First-principles data

r2SCAN predicts that Rh3BeZnSi in P3m1 has a lowest principal value of ρe-ph at 300 K from the r2SCAN functional of 3.82 μΩ·cm, a resistivity anisotropy ρ_max/ρ_min (r2SCAN) of 1.76, a Ziman resistivity ρe-ph at T = 77 K (r²SCAN) of 0.53 μΩ·cm, a temperature coefficient of the phonon-limited resistivity at 300 K in r2SCAN of 0.39 % per K, an electron momentum relaxation time at 300 K (Drude model) of 41.9 fs and an unscreened plasma frequency ωp from the r²SCAN functional of 5.11 eV.
r2SCAN predicts that YNiIr3Zn in P-6m2 has a ΔEf of -0.44 eV per atom.
r2SCAN+rVV10 predicts that KFeSe2 in C2/c has a density ρ of 3.88 g cm⁻³, an energy above the convex hull of competing phases of -53 meV/atom and a cohesive energy (E_coh) of 3.72 eV per atom.
r2SCAN+rVV10 gives SnS2 in R-3m a CBM effective mass of 0.54 m₀.
r2SCAN+rVV10 predicts that Ba2AcAu3Si3 in P-6m2 has a ΔEf of -0.74 eV per atom.
r2SCAN+rVV10 gives Zn14As2S17 in Cm a density ρ of 3.99 g cm⁻³, an energy above the convex hull of competing phases of 37 meV/atom and a cohesive energy (E_coh) of 3.30 eV per atom.
r2SCAN predicts that Na3TeF in P63/mmc has a theoretical band gap of 2.97 eV.
r2SCAN+rVV10, averaged at 300 K predicts that Sr3PbSe4 in I4/mmm has an average hole effective mass of 0.29 m₀.
r2SCAN+rVV10 predicts that K2Se3 in Cmc21 has a magnetic moment per atom of 0.00 μ_B/atom.
PBEsol with the coupling to phonons predicts that BaAu in Fm-3m has an electronic heat capacity coefficient γel of 3.65 mJ/(mol K²).
r2SCAN, quasi-harmonic to first order predicts that matlockite-type SrClF has a r2SCAN-calculated average linear thermal expansivity at T = 300 K of 21.4 ppm/°C and a mode-averaged Grüneisen parameter at 300 K calculated with the r²SCAN functional of 1.73.
r2SCAN+rVV10 predicts that Ba2NiTiO6 in R-3m has a magnetic moment per atom of 0.00 μ_B/atom.
r2SCAN+rVV10 predicts that Mg2P2Se6 in P-31m has an electron density-of-states effective mass of 1.24 m₀, an effective electron mass mn* in the direction of lowest mass of 0.43 m₀, a m*e along the heaviest axis of 2.01 m₀, a CB to CB+1 separation ΔE at the CBM k-point of 0.08 eV, a hole DOS mass of 1.39 m₀ and a smallest principal effective mass of holes of 0.58 m₀.
r2SCAN gives BiSbTe2 in P3m1 a ΔEf of -0.19 eV per atom.
r2SCAN+rVV10 gives Ra5Ba3Te8I8 in Cm a magnetic moment per atom of 0.00 μ_B/atom.
r2SCAN+rVV10 predicts that Rb2AgScCl6 in Fm-3m has a theoretical band gap of 3.51 eV.